According to r2SCAN, CuZn19SnGe19N40 (space group P1) (remark: the magnetic order is undecided) has a largest atomic moment of 0.54 μB. At the r2SCAN+rVV10 level, SnTa2SeS4 (space group P-1) shows a largest atomic moment of 0.27 μB, a magnetisation of 0.00 T, a size of the spin polarisation at Fermi level of 0.00 % and a lead of parallel spins over the best other order of -27 meV per magnetic atom. At the r2SCAN level, Gd3LuPa4O16 (space group P-4m2) (remark: the magnetic order is undecided) shows a largest atomic moment of 6.88 μB, a magnetisation of 0.26 T and a lead of parallel spins over the best other order of -1 meV per magnetic atom. According to r2SCAN+D4, Cu8AlTa21Se43 (space group P3, No. 143) has a largest atomic moment of 0.21 μB, a magnetisation of 0.00 T, a size of the spin polarisation at Fermi level of 0.00 % and a lead of parallel spins over the best other order of -7 meV per magnetic atom. At the r2SCAN+rVV10 level, CoTe (space group P4/nmm, No. 129) shows a largest atomic moment of 1.57 μB, a magnetisation of 0.00 T, a size of the spin polarisation at Fermi level of 0.00 % and a lead of parallel spins over the best other order of -23 meV per magnetic atom. According to r2SCAN, Sr2NiNbO6 (space group I4/m, No. 87) (remark: the magnetic order is undecided) has a largest atomic moment of 0.92 μB, a magnetisation of 0.00 T, a size of the spin polarisation at Fermi level of 0.00 % and a lead of parallel spins over the best other order of -1 meV per magnetic atom. According to r2SCAN, Gd12CuIn3O24 (space group R-3) (remark: the magnetic order is undecided) has a largest atomic moment of 6.85 μB, a magnetisation of 0.04 T and a lead of parallel spins over the best other order of -6 meV per magnetic atom. At the r2SCAN level, ScZrFeAl3 (space group R3m, No. 160) shows a largest atomic moment of 2.60 μB, a magnetisation of 0.15 T, a size of the spin polarisation at Fermi level of 6 % and a lead of parallel spins over the best other order of 62 meV per magnetic atom. At the r2SCAN level, Sr6MgFe2WO14 (space group P4/n, No. 85) (remark: the magnetic order is undecided) shows a largest atomic moment of 3.20 μB, a magnetisation of 0.30 T, a size of the spin polarisation at Fermi level of 63 % and a lead of parallel spins over the best other order of 0.0 meV per magnetic atom. According to r2SCAN+rVV10, Ti6PdZn (space group Pm-3, No. 200) has a largest atomic moment of 0.39 μB, a magnetisation of 0.00 T, a size of the spin polarisation at Fermi level of 0.00 % and a lead of parallel spins over the best other order of -6 meV per magnetic atom. At the r2SCAN level, Zr12Sn2TcSiO32 (space group P1) (remark: the magnetic order is undecided) shows a largest atomic moment of 1.70 μB, a magnetisation of 0.06 T and a lead of parallel spins over the best other order of 0.0 meV per magnetic atom. According to r2SCAN, NaSr4GdAg6(AsO4)6 (space group P1, No. 1) (remark: the magnetic order is undecided) has a largest atomic moment of 6.86 μB, a magnetisation of 0.13 T and a lead of parallel spins over the best other order of 0.0 meV per magnetic atom. At the r2SCAN+U level, Mg15Ni16CrO32 (space group I4/mmm, No. 139) (remark: the magnetic order is undecided) shows a largest atomic moment of 3.14 μB, a magnetisation of 0.08 T and a lead of parallel spins over the best other order of -108.1 meV per magnetic atom. According to r2SCAN, Mn2FeGaAl2 (space group P4/mmm) (remark: the magnetic order is undecided) has a largest atomic moment of 3.28 μB, a magnetisation of 0.00 T, a size of the spin polarisation at Fermi level of 0.00 % and a lead of parallel spins over the best other order of -42 meV per magnetic atom. According to r2SCAN+rVV10, LiGdAg15In15Se16S16 (space group P2, No. 3) (remark: the magnetic order is undecided) has a largest atomic moment of 6.97 μB, a magnetisation of 0.05 T and a lead of parallel spins over the best other order of 0.0 meV per magnetic atom. At the r2SCAN level, Co3RuPd2 (space group P4/mmm, No. 123) shows a largest atomic moment of 2.20 μB, a magnetisation of 1.12 T, a size of the spin polarisation at Fermi level of 15 % and a lead of parallel spins over the best other order of 15 meV per magnetic atom.